- ZnIn2Se4 (P3m1): PET-OMat-S+D3(BJ) (machine-learned potential) lowest optical phonon at the zone centre (negative if imaginary) 22.09 cm⁻¹